DFT results

compound  space group  system  functional  remark  result
bare W(110)  -  dicarbonyl(methylcyclopentadienyl)(nitrosyl)molybdenum adsorbed on a full inhibitor layer of acetylacetone (enol) (bound by Hacac → C5H7O2* + ½ H2; 2.7 per nm²), 1.48 nm² cell  rev-vdW-DF2//r²SCAN+rVV10  not checked against measurements  molecular adsorption energy (negative if bound) -0.50 eV
elementary step *H2O + *O → 2 *OH over Mo(321)  -  -  harmonic transition-state theory on optB88-vdW//rev-vdW-DF2  the same calculation in rev-vdW-DF2 missed its lab check on barriers; no saddle, as the path falls straight to the products  log10 of the forward rate constant in s⁻¹ (200 °C, per site at unit coverages) 12.7; log10 of the forward rate constant in s⁻¹ (300 °C, per site at unit coverages) 12.5; log10 of the forward rate constant in s⁻¹ (400 °C, per site at unit coverages) 12.3; log10 of the backward rate constant in s⁻¹ (300 °C, per site at unit coverages) 4.3
clean Ru(0001)  -  surface Ru atom (bonded to 9 Ru, and to Cl and Mo of the adsorbate; 0.1 Å above the adsorbate-free surface's top heavy atom; one of 2 alike) beside intact adsorbed MoCl5, θ = 0.99 nm⁻²  RPBE ΔSCF on r²SCAN+rVV10 geometries  its lab check passed, but had no case like this  core-level Ru 3d5/2 binding energy (from the Fermi level, calibrated to one measured line) 279.79 eV; core-level Ru 3d5/2 binding-energy shift (relative to the substrate's own line) -0.20 eV
amorphous SiO2 with 4.1×10¹⁴ OH/cm²  -  MoCl5 adsorbed on a full inhibitor layer of pinacolborane (bound by HBpin + H* → BC6H12O2* + H2; 2.8 per nm²), lateral cell area: 1.45 nm²  r²SCAN+rVV10  not checked against measurements; one patch of a glass that a learned potential made; the reference layer relaxed to a lower form; the slab has a lower form  molecular adsorption energy (negative if bound) -0.62 eV
amorphous InGaZnO4 of low density (5.24 g/cm³)  -  Zn atom (bonded to 4 O; 3.94 Å from the defect) at an O vacancy (charge +2; the missing O was bonded to 2 Ga and 2 Zn; nearest metals Zn at 1.8 Å, Zn at 2.5 Å, Ga at 2.5 Å, Ga at 2.6 Å and Zn at 3.5 Å)  LAK on r²SCAN geometries  such values missed their lab check; a learned potential made the glass; includes a lasting rearrangement of the glass; the sign means little, as η is near 1  quadrupole coupling C_Q of ⁶⁷Zn 20.0 MHz
clean (-111) surface of monoclinic HfO2  -  one impact of a neutral 50 eV Ar atom, incident along the normal, on a line that passes 0.83 Å from O 1.0 Å below the top and 1.46 Å from Hf 1.5 Å below the top, slab at 0 K  r²SCAN molecular dynamics  one trajectory, not a mean  kinetic energy of the atoms that stay (at the run's end, after 454 fs) 13.18 eV; gain in potential energy (at the run's end, after 454 fs) 14.83 eV; energy carried off by the damping that stands for the surrounding solid (at the run's end, after 454 fs) 18.82 eV
gas-phase reaction SnF4(NH2Me) → SnF4 + MeNH2  -  -  PBE0-D3(BJ)  not checked against measurements  bond dissociation enthalpy at 298 K 128.8 kJ/mol; reaction entropy at 298 K and 1 bar 149 J/(mol K)
[SnCl2(H2O)2] = [SnCl2(OH)]⁻ + H2O + H⁺ in water  -  -  PBE0-D3(BJ)/SMD//B3LYP-D4 with no outer waters and a literature proton hydration energy  the same calculation in ωB97M-V/SMD missed its lab check; the method's mean absolute error on like measurements is 4.1 log units  pKa at 25 °C 4.6
gaseous Mo(O)MeCl  -  name: chloro(methyl)oxomolybdenum  ωB97X-D3(BJ)  -  Hirshfeld charge on the Mo atom 0.74 e; Hirshfeld charge on the O atom -0.33 e; Hirshfeld charge on the methyl ligand -0.16 e; Hirshfeld charge on the Cl atom -0.25 e; Hirshfeld spin population on the Mo atom 1.90; Hirshfeld spin population on the O atom -0.05
gas-phase reaction SiBr4 + NH3 → SiBr3(NH2) + HBr  -  -  r²SCAN-D4//PBE0-D3(BJ)  -  reaction enthalpy at 298 K 13.0 kJ/mol
P in place of one Rh atom 0.8 Å below the Si-terminated MnP-type RhSi(011) surface  -  axes b < a < c, P relaxes off the site  RPBE on rescaled rev-vdW-DF2 geometries  the same calculation in rev-vdW-DF2 missed its lab check on pure metals; metastable, as the impurity lies lower away from the site; reference state: a whole plane shifted sideways, so it may depend on the slab's size  segregation energy (from the like site 3.3 Å deep, negative if this site is favored) -1.00 eV
non-crystalline HfSiO4  -  one Ne atom, at the bottleneck of one simulation cell, within a ring of 3 Hf, 2 Si and 5 O, centered 2.01 Å from the nearest atom of the unperturbed glass, shortest contact Ne···O 2.39 Å  PBE0-D3(BJ) on r²SCAN+rVV10 geometries  not checked against measurements; a learned potential made the glass  barrier to permeation (highest point of the easiest path through the glass, relative to the free gas) 0.96 eV; barrier to diffusion (highest point of the easiest path through the glass, relative to the lowest site) 1.00 eV
aqueous [Ru(C3H6NO2)(H2O)4]²⁺ ion  -  octahedral, doublet, ligand bound by 1 amine N and 1 carboxyl O; ligand, in any protonation state: L-alaninate  B3LYP-D4/C-PCM with no outer waters  -  highest harmonic wavenumber 3794 cm-1
polar Pca2_1 Hf0.5Zr0.5O2(111) slab between the W faces of two WN(0001) electrodes shorted together  -  single-domain ordered-alloy film of 6 cation layers, abrupt interfaces, NiAs-type WN coherently strained to the film, cubic fluorite as the polarization reference  r²SCAN+rVV10  not checked against measurements  out-of-plane electric field in the film (negative if it opposes the polarization) 4.3 MV/cm
4H-SiC  P63mc  interstitial H, 4H polytype, charge -1, C3v symmetry, local vibrational mode: the highest of 2  RPBE at r²SCAN's lattice  -  harmonic wavenumber (96-site cell, one k-point) 1467 cm-1
Si(100)-(2×1), with one OH and one H on each dimer, and every OH on the same side of the row  -  reaction O-H* + O-HfCl3* → (O)2HfCl2* + HCl (later ligand exchange; following O-H* + HfCl4 → O-HfCl3* + HCl; the grafted Hf is bonded to one O and one OH of the surface), 1.18 nm² cell  r²SCAN+rVV10  this method missed its lab check on barriers  activation barrier 0.64 eV; reverse barrier (from the adsorbed products) 0.27 eV; overall barrier (largest rise from any state to a later one, desorption included) 0.82 eV
interstitial O near the interface of amorphous Al2O3 on amorphous InGaZnO4  -  5.3 Å into the amorphous InGaZnO4 from interface 2, bonded to 1 Ga + 1 O + 1 Zn at charge +2, bonded to 1 Ga + 2 In at charge -2  HISS  one site in one model; a metastable level in HSE06; not converged with the cell's size; its depth differs with its charge; the same calculation in HSE06 missed its lab check  transition level above valence band of amorphous InGaZnO4 (-1/-2) 2.00 eV
adsorbate-free CoSi2(111) cut to expose an intact Si-Co-Si sandwich layer  -  intact adsorbed aniline, θ = 0.91 nm⁻²  r²SCAN on r²SCAN+rVV10 geometries  -  work function with the adsorbate 4.09 eV
CH3C(C)CH2 adsorbed on Ni(111)  -  -  rev-vdW-DF2  this method missed its lab check  formation energy (against CH4(g) and H2(g)) 3.47 eV
non-crystalline Al2SiO5  -  reaction Si-O + H2O → Si-OH + H-O of one molecule with one Si-O bond, post-reaction structure for a 1.61 Å scissile bond chosen as representative, where the attacked silicon had 4 O ligands and the leaving oxygen bound 2 Si at 144° to the bond  r²SCAN+rVV10  a learned potential made the glass  distance from the attacked Si to the leaving O 2.76 Å; distance from the attacked Si to the molecule's O 1.66 Å; distance from the molecule's O to the transferred H 2.30 Å; distance from the leaving O to the transferred H 0.98 Å
solid Al(PMe3)Cl3  -  molecular solid, space group: P21/m, formula units per primitive cell: 2  rev-vdW-DF2  this method missed its lab check on differences between like compounds; melting and decomposition are ignored; this method overstates metal-organics' vapor pressures, on average over tenfold; this functional's sublimation energies depend on the pseudopotentials  log10 of the vapor pressure in Pa (25 °C) -2.5; log10 of the vapor pressure in Pa (75 °C) 0.1; log10 of the vapor pressure in Pa (125 °C) 2.0; log10 of the vapor pressure in Pa (175 °C) 3.5; sublimation temperature at a vapor pressure of 1 Torr 401 K
gaseous Ir(N2)  -  name: (dinitrogen)iridium  CCSD(T)//ωB97X-D3(BJ)  not checked against measurements; includes a large, rough spin-orbit shift; a ground state's spin is unsure  adiabatic electron affinity 1.38 eV; anion vertical detachment energy 1.38 eV
C  Fd-3m  Zr on C's site, charge 0, atom: C with 4 C at 1.53 to 1.59 Å and 1 Zr at 2.58 Å, 2.6 Å from the defect  PBEsol ΔSCF on r²SCAN geometries  such values missed their lab check  core-level C 1s binding-energy shift (relative to the perfect crystal) 0.52 eV
diamond-cubic Ge  Fd-3m  vacancy of Ge next to a vacancy of Ge, at the measured lattice, charge -2, spin 1, about C2h symmetry, nucleus: Ge with 4 Ge at 2.45 to 2.46 Å, 6.19 Å from the atom with the most spin, mean of 4 alike  HSE06  the ground state is unsure; probably depends on the cell's size; the isotropic part lacks core polarization  isotropic ⁷³Ge hyperfine coupling a -5.69 MHz; axial ⁷³Ge hyperfine coupling b (A∥ = a + 2b) -0.49 MHz
beta-Si3N4  -  Ir atom occupying a Si lattice site (Ir_Si), charge +1, atom: N with 2 Si at 1.74 to 1.76 Å and 1 Ir at 1.84 Å, 1.8 Å from the defect  HSE06 ΔSCF on r²SCAN geometries  such values missed their lab check  core-level N 1s binding-energy shift (relative to the same site in the perfect crystal) 1.42 eV; core-level N 1s binding-energy shift (relative to the mean over N's sites in the perfect crystal) 1.12 eV
gas-phase dissociative ionization e⁻ + SnMe3(NH2) → SnMe3⁺ + NH2 + 2 e⁻  -  -  ωB97M-V//ωB97X-D3(BJ)  not checked against measurements  thermochemical threshold energy at 0 K 9.61 eV
interstitial N2 in amorphous In-Zn-O (In:Zn = 2:1)  -  Fermi level at the CBM, referenced to gas-phase N2  HSE06  a learned potential made the glass; not checked against measurements; without dispersion  standard deviation over sites beside voids of the formation energy (charge 0) 0.39 eV
CH3CHNHCH(CH3)2⁺ + CH3⁻ channel in the electron-impact ion-pair dissociation of gas-phase HNiPr2  -  parent molecule: diisopropylamine  r²SCAN-D4//ωB97X-D3(BJ)  not checked against measurements  thermochemical threshold energy at 0 K 8.39 eV